Computed values

| formula | system | method | remark | result |
|---|---|---|---|---|
| SiH3 adsorbed on Si-terminated CoSi2(111) precovered with 6.3 CH2CHCH2 per nm² | 1.12 nm² cell | rev-vdW-DF2 | the surface itself rearranges; the layer rearranges into a higher form than its reference, and a lower one may exist; the search may have missed a lower arrangement of the layer | shortest Si(adsorbate)–Si(surface) bond length 2.36 Å; length of the longest Si-H bond within the adsorbed species 1.49 Å |
| SiH3 on the Ni/Si-terminated (111) surface of NiSi at an initial CH3 coverage of 5.2 nm⁻² | 1.16 nm² surface supercell | rev-vdW-DF2 | - | shortest Si(adsorbate)–Si(surface) bond length 2.32 Å; shortest Si–Ni bond length between adsorbate and surface 2.34 Å; shortest H–Ni bond length between adsorbate and surface 1.62 Å; length of the longest Si-H bond within the adsorbed species 1.61 Å |
| SiIOH adsorbed on Si-terminated tetragonal MoSi2(112) | - | rev-vdW-DF2 | - | shortest Si(adsorbate)–Si(surface) bond length 2.29 Å; shortest Si–Mo bond length between adsorbate and surface 2.51 Å; intra-adsorbate O–H bond length 0.97 Å; intra-adsorbate O–Si bond length 1.66 Å; intra-adsorbate Si–I bond length 2.53 Å |
| cyclo[CH(Si)CHCHCHCH] adsorbed on Si-terminated ZrSi2(021) (axes c < a < b) | - | rev-vdW-DF2 | - | shortest Si(adsorbate)–Si(surface) bond length 2.40 Å; shortest Si–Zr bond length between adsorbate and surface 2.90 Å; intra-adsorbate Si–C bond length 1.99 Å; longest C–C bond in the adsorbed species 1.48 Å |
| atomic Si adsorbed on Si-terminated PtSi(011) (axes b < a < c) | - | rev-vdW-DF2 | - | shortest Si(adsorbate)–Si(surface) bond length 2.38 Å; shortest Si–Pt bond length between adsorbate and surface 2.59 Å |
| SiF2 on an unpassivated Si(100) wafer surface, p(2×2) with buckled dimers | molecular adsorption, coverage 0.85 nm⁻² | r²SCAN+rVV10 | - | shortest bond length between adsorbate Si and surface Si 2.39 Å; maximum change in Si–F bond length upon adsorption -0.011 Å |
| SiCl3 adsorbate on the silicon-terminated (111) face of C54-structured TiSi2 already covered by 8.8 additional silicon atoms per square nanometer | 1.36 nm² surface supercell | rev-vdW-DF2 | - | shortest Si(adsorbate)–Si(surface) bond length 2.32 Å; intra-adsorbate Cl–Si bond length 2.06 Å |
| SiH4 on Si-terminated TaSi2(10-12) | - | rev-vdW-DF2 | some starts fell apart, so it may be short-lived | shortest Si(adsorbate)–Si(surface) bond length 2.69 Å; shortest Si–Ta bond length between adsorbate and surface 2.71 Å; shortest H–Ta bond length between adsorbate and surface 1.89 Å; length of the longest Si-H bond within the adsorbed species 1.72 Å |
| SiH3Cl on Si-terminated NbSi2(10-12) | - | rev-vdW-DF2 | some starts fell apart, so it may be short-lived | shortest Si(adsorbate)–Si(surface) bond length 2.63 Å; shortest Si–Nb bond length between adsorbate and surface 2.70 Å; shortest H–Nb bond length between adsorbate and surface 1.90 Å; length of the longest Si-H bond within the adsorbed species 1.70 Å; intra-adsorbate Si–Cl bond length 2.13 Å |
| atomic Si adsorbed on Si-terminated Mo3Si(110) | - | rev-vdW-DF2 | - | shortest Si(adsorbate)–Si(surface) bond length 2.37 Å; shortest Si–Mo bond length between adsorbate and surface 2.51 Å |